crystal & symmetry & case & theory & remark & result \\
\hline
InAu2Sb & P-6m2 & neutral Au-on-In antisite, 32-atom cell, from the pure elements & DFT-r2SCAN & doubtful & formation enthalpy 0.73 eV \\
GdH$_{2}$O$_{2}$Cl & P2$_{1}$/m, monoclinic & substitutional lanthanum on the gadolinium site (La$_\text{Gd}$), 1 in 4 & DFT-PBEsol & - & net μ$_{spin}$ per cell 21 μB; highest spin magnetic moment among all atomic sites 6.889 μB \\
Ni$_{5}$Zn$_{2}$As & I4/mmm, tetragonal & (100) slab, 7.2 Å film & DFT (LDA) & - & electron work function 4.87 eV \\
Pd$_{4}$NiAl$_{5}$ & P4/mmm, tetragonal & substitutional germanium on the aluminum site (Ge$_\text{Al}$) (site 1 of 3), 1 in 20 & DFT-PBEsol & - & D(E) averaged from about 0.4 eV below to about 0.4 eV above E$_{F}$ 0.343 states/eV per atom \\
ordered Hf$_{3}$Te$_{0.25}$S$_{0.75}$ & P1, triclinic & - & SevenNet-l3i5 (machine-learned potential) & - & largest normal-mode wavenumber at the simulation cell's Brillouin-zone center 265.3 cm^-1 \\
Mg$_{3}$Zn$_{4}$O$_{7}$ & C2/m, monoclinic & neutral vacancy on the zinc sublattice (V$_\text{Zn}$) (site 1 of 2), 42-atom cell, from the pure elements & MACE-MPA-0 (machine-learned potential) & - & formation enthalpy 2.29 eV \\
ZrCuGeAs & P4/nmm & (100) surface, 9.2 Å film & DFT (LDA) & doubtful: it includes the strain energy of another functional's geometry & surface formation energy 1.77 J m⁻² \\
FePd$_{4}$Pt$_{4}$ & C2/m, monoclinic & - & MACE-MPA-0 (machine-learned potential) & - & E$_{form}$ -0.09 eV/atom \\
TiCoPdGa & F$\bar{4}$3m, cubic & - & rVV10 & - & D(E) averaged from about 0.4 eV below to about 0.4 eV above E$_{F}$ 0.847 states/eV per atom; degree of spin polarisation around E$_{F}$ -7.80 %; highest spin magnetic moment among all atomic sites 0.590 μB \\
SrHfO$_{3}$ & R$\bar{3}$c, rhombohedral & neutral strontium-on-hafnium antisite defect (Sr$_\text{Hf}$), 40-atom cell, from the pure elements & r2SCAN+D3(BJ) & - & formation enthalpy 9.61 eV \\
Sc$_{2}$Rh$_{5}$P$_{2}$ & P4/mmm, tetragonal & neutral rhodium self-interstitial (Rh$_\text{i}$), 36-atom cell & MGGAC & - & D(E) averaged from about 0.4 eV below to about 0.4 eV above E$_{F}$ 0.434 states/eV per atom \\
Zr$_{6}$RhAl$_{2}$ & P$\bar{6}$2m, hexagonal & substitutional silicon on the aluminum site (Si$_\text{Al}$), 1 in 6 & DFT-r2SCAN & - & D(E) averaged from about 0.4 eV below to about 0.4 eV above E$_{F}$ 0.944 states/eV per atom \\